Computed values

Calculations on the Si monovacancy on the mixed Si–Zr termination of C49-type ZrSi2(001) (ideal cut) with DFT-PBEsol (remark: the same calculation in r2SCAN missed its lab check on pure metals' adatoms; a lower path may exist; this ideal face wouldn't be stable in equilibrium) yield a migration barrier (across [100]) of 2.68 eV and an activation energy of diffusion, formation plus migration (across [100], stoichiometric crystal at 300 °C) of 3.65 eV.